Calculated properties

| formula | symmetry | theory | result |
|---|---|---|---|
| GaMn | I4_1/amd | r2SCAN | field gradient Vzz (Mn) -2.70 ×10²¹ V/m²; field gradient's asymmetry (Mn) 0.00; quadrupole coupling size (Mn) 21.5 MHz; highest NQR line (Mn) 6.46 MHz; field gradient Vzz (Ga) 6.83 ×10²¹ V/m²; field gradient's asymmetry (Ga) 0.00 |
| CoIrMo2 | Pmm2 | r2SCAN | nearest neighbours (Mo–Co) 2.65 Å; nearest neighbours (Mo–Ir) 2.66 Å |
| AgLa2Zn | Pmm2 | r2SCAN | width of hyperbolic range 0.00 eV; mean interband ε2 from 800 to 2500 nm 41 |
| B3CaW | P2_1/m | r2SCAN | unscreened plasma energy of free electrons 3.52 eV; least unscreened plasma energy over polarisations 2.89 eV; lowest plasmon 19.69 eV; sunlight absorbed by an opaque piece 48 %; daylight through a 10 nm film 26 %; width of hyperbolic range 0.00 eV |
| YbPtAl | Pnma | r2SCAN | absorption of a small sphere in water (400 to 700 nm) 21 μm²/μm³; absorption of a small sphere in water (700 to 1350 nm) 4.7 μm²/μm³ |
| SrZnF6 | P-1 | HSE06 | sizes of the largest moments within atomic spheres (F) 0.48 μB |
| H3PtSr | C2/c | r2SCAN | mean electron effective mass 0.43 electron masses |
| Bi6GaO12 | R-3 | r2SCAN | mean Bader basin volume (Bi) 16.9 Å³; mean Bader basin volume (Ga) 7.4 Å³; mean Bader basin volume (O) 13.8 Å³ |
| Cu8Zn2Al | Immm | r2SCAN | plasma frequency 7.61 eV; rms Fermi velocity 9.46 ×10⁵ m/s; resistivity times mean free path 8.40 ×10⁻¹⁶ Ω m²; lowest plasma frequency 7.22 eV; highest plasma frequency 7.81 eV; resistivity times mean free path along best axis 7.97 ×10⁻¹⁶ Ω m² |
| Ti8Au2C3N3 | P-3m1 | r2SCAN | mean Bader charge (Ti) 1.69 e; mean Bader charge (Au) -1.15 e; mean Bader charge (C) -1.89 e; mean Bader charge (N) -1.86 e |
| AsFrPb | R3m | r2SCAN+rVV10 | mean Bader basin volume (Fr) 43.2 Å³; mean Bader basin volume (Pb) 37.2 Å³; mean Bader basin volume (As) 33.9 Å³ |
| Sr(OH)F (strontium hydroxide fluoride) | Pmn2_1 | r2SCAN | distance to the next valence band 0.00 eV |
| DyS4SmTl2 | P2/m | r2SCAN+rVV10 | nearest neighbours (Dy–S) 2.75 Å; nearest neighbours (Sm–S) 2.79 Å; nearest neighbours (Tl–S) 3.20 Å |
| CsNp2Rb3Te6 | C2/m | r2SCAN+rVV10 | states at Fermi level with spin-orbit coupling 0.21 per eV per atom |
| KNd(CO3)2 | Pmn21 | r2SCAN | volume 13.5 Å³ per atom |
| Ag2AsRbSe4 | I222 | r2SCAN+rVV10 | calculated least direct gap 0.13 eV |